Simulation summary

[HSE06] Ga₅In₂P₃Sb₄ (space group Cm, monoclinic), nitrogen substituting for phosphorus (next to 4 In), substituted fraction x = 1/9: substitution energy = 1.92 eV
[HSE06] AuGe₂In₃Yb₃ (space group P-62m, hexagonal): density of states within about 0.2 eV of the Fermi level = 0.171 states/eV per atom